Computed values

formula; symmetry; case; method; remark; result
orthorhombic S1 Se2 Y2; Immm; (100)-plane biaxial strain: +3%; PET-OMAD-S (machine-learned potential); -; "energy relative to the unstrained cell 16.94 meV/atom; mean in-plane stress, positive in tension 3.083 GPa"
zinc(II) selenide (ZnSe); -; [001] axis strained uniaxially by +3%; r2SCAN+D3(BJ)-ATM; -; "energy relative to the unstrained cell 3.318 meV/atom; uniaxial stress, positive in tension 1.636 GPa"
orthorhombic gadolinium scandate; -; [100] axis strained uniaxially by +3%; SevenNet-l3i5 (machine-learned potential); -; "energy relative to the unstrained cell 7.419 meV/atom; uniaxial stress, positive in tension 6.217 GPa"
monoclinic Ag2 Cd1 Se3 Si1 Te1; Cm; (100)-plane biaxial strain: +3%; vdW-DF-cx; -; "energy relative to the unstrained cell 6.441 meV/atom; mean in-plane stress, positive in tension 1.283 GPa"
macedonite (lead titanium oxide); -; +3% biaxial strain parallel to (100), zero out-of-plane strain; DFT (r2SCAN); -; "energy relative to the unstrained cell 13.05 meV/atom; mean in-plane stress, positive in tension 4.804 GPa"
spinel CdIn2O4; Fd-3m; +2.4% biaxial strain in the (111) plane, other dimensions held; SOGGA11; -; "energy relative to the unstrained cell 11.89 meV/atom; mean in-plane stress, positive in tension 5.751 GPa"
rhombohedral Al3 Hf2 W1; R-3m; [0001] axis strained uniaxially by +1.5%; PET-OMAD-S (machine-learned potential); -; "energy relative to the unstrained cell 2.452 meV/atom; uniaxial stress, positive in tension 3.067 GPa"
monoclinic As1 Ga1 In3 P3; Cm; +2.4% biaxial strain parallel to (001), zero out-of-plane strain; DFT (LDA); -; "energy relative to the unstrained cell 13.56 meV/atom; mean in-plane stress, positive in tension 3.522 GPa"
Ge3Ga3Sb3SeS2; P31m; -2% uniaxial strain along [11-20]; MACE-MPA-0+D3(BJ) (machine-learned potential); -; "energy relative to the unstrained cell 1.193 meV/atom; uniaxial stress, positive in tension -0.715 GPa"
Ti₂CSi MAX phase; -; (0001)-plane biaxial strain: +0.5%; hybrid DFT (HSE06); -; "energy relative to the unstrained cell 0.759 meV/atom; mean in-plane stress, positive in tension 1.867 GPa"
Ag2O3; Fdd2; -3% biaxial strain in the (100) plane; optB88-vdW; doubtful: it relaxed to a cell whose proportions differ from the given one's by over 8%; "energy relative to the unstrained cell 11.69 meV/atom; mean in-plane stress, positive in tension -4.950 GPa"
scheelite-type calcium molybdate; -; uniaxial [001] strain of +2%, laterally clamped; DFT (LDA); -; "energy relative to the unstrained cell 2.095 meV/atom; uniaxial stress, positive in tension 2.668 GPa"
TeSe2; C2; +1.6% uniaxial strain along [010], other dimensions held; optPBE-vdW; doubtful: it relaxed to a cell whose proportions differ from the given one's by over 8%; "energy relative to the unstrained cell 0.465 meV/atom; uniaxial stress, positive in tension 0.365 GPa"
rhombohedral Al1 As1 Cd1 Se1; R3m; (0001)-plane biaxial strain: -1%; PET-OMat-S (machine-learned potential); -; "energy relative to the unstrained cell 1.801 meV/atom; mean in-plane stress, positive in tension -1.097 GPa"
tetragonal Al5 P4 Sb1; I-4; (001)-plane biaxial strain: -3%; PET-OMAD-S (machine-learned potential); -; "energy relative to the unstrained cell 13.95 meV/atom; mean in-plane stress, positive in tension -3.524 GPa"
cubic Al1 Li1 Mo1 Os1; F-43m; (001)-plane biaxial strain: -1.2%; PET-OMat-S (machine-learned potential); -; "energy relative to the unstrained cell 3.157 meV/atom; mean in-plane stress, positive in tension -3.005 GPa"
monoclinic Bi3 Ge2 Mg2 P1; C2; shear strain of +2.25% between the [001] and [010] directions; DFT (PBEsol); -; "energy relative to the unstrained cell -0.276 meV/atom; shear stress 0.050 GPa"
zincblende zinc(II) sulfide; -; +1.6% biaxial strain parallel to (110), zero out-of-plane strain; PET-MAD-S 1.6 (machine-learned potential); -; "energy relative to the unstrained cell 5.409 meV/atom; mean in-plane stress, positive in tension 2.668 GPa"
LaLuO3; Pnma; +2% uniaxial strain along [100]; DFT (r2SCAN); -; "energy relative to the unstrained cell 3.584 meV/atom; uniaxial stress, positive in tension 3.950 GPa"
CoPS; Pmn21; +1% uniaxial strain along [100]; DFT (r2SCAN); -; "energy relative to the unstrained cell 1.046 meV/atom; uniaxial stress, positive in tension 2.489 GPa"
4H-SiC; P63mc; +1.5% biaxial strain in the (10-10) plane; DFT (r2SCAN); -; "energy relative to the unstrained cell 8.085 meV/atom; mean in-plane stress, positive in tension 8.228 GPa"
delafossite copper(I) aluminate; R-3m; (10-10)-plane biaxial strain: +2%; PET-OMat-S+D3(BJ) (machine-learned potential); -; "energy relative to the unstrained cell 11.34 meV/atom; mean in-plane stress, positive in tension 8.747 GPa"
rhombohedral Al7 As3 P2 Sb2; R3m; (10-10)-plane biaxial strain: -1.5%; DFT (r2SCAN); -; "energy relative to the unstrained cell 5.103 meV/atom; mean in-plane stress, positive in tension -2.312 GPa"
tetragonal As1 Cu1 Ga2 S2; I-4m2; [100] axis strained uniaxially by -1%; PBEsol+D3(BJ); -; "energy relative to the unstrained cell 0.694 meV/atom; uniaxial stress, positive in tension -1.095 GPa"
monoclinic Ag1 Au1 Ga4 In2 La2; C2; +1.6% biaxial strain parallel to (001), zero out-of-plane strain; PET-OMat-S (machine-learned potential); -; "energy relative to the unstrained cell 5.696 meV/atom; mean in-plane stress, positive in tension 2.410 GPa"
chalcopyrite ZnSiSb₂; -; (100)-plane biaxial strain: +0.5%; DFT (r2SCAN); -; "energy relative to the unstrained cell 0.403 meV/atom; mean in-plane stress, positive in tension 0.465 GPa"
tetragonal Al1 Ga1 N2; P4/mmm; (100)-plane biaxial strain: +1%; rMS-RPBEl; -; "energy relative to the unstrained cell 1.063 meV/atom; mean in-plane stress, positive in tension 5.604 GPa"
orthorhombic palladium tetrafluoride (PdF₄); Fdd2; (001)-plane biaxial strain: +1.6%; DFT (r2SCAN); -; "energy relative to the unstrained cell 1.904 meV/atom; mean in-plane stress, positive in tension 1.538 GPa"
tetragonal In1 N4 Sc1 Y2; P4mm; (001)-plane biaxial strain: +2%; PET-MAD-S 1.6 (machine-learned potential); -; "energy relative to the unstrained cell 10.18 meV/atom; mean in-plane stress, positive in tension 5.797 GPa"
orthorhombic O4 Rh1 Sc1 Zn1; Imma; (100)-plane biaxial strain: +0.75%; DFT (PBEsol); -; "energy relative to the unstrained cell 0.957 meV/atom; mean in-plane stress, positive in tension 1.828 GPa"
monoclinic As1 H1 Sr1; P2₁/m; (010)-plane biaxial strain: +1.6%; rVV10+SOC; -; "energy relative to the unstrained cell 2.308 meV/atom; mean in-plane stress, positive in tension 0.998 GPa"
BaMg2O3; Immm; -0.75% biaxial strain in the (010) plane; MACE-MPA-0 (machine-learned potential); -; "energy relative to the unstrained cell 0.773 meV/atom; mean in-plane stress, positive in tension -1.237 GPa"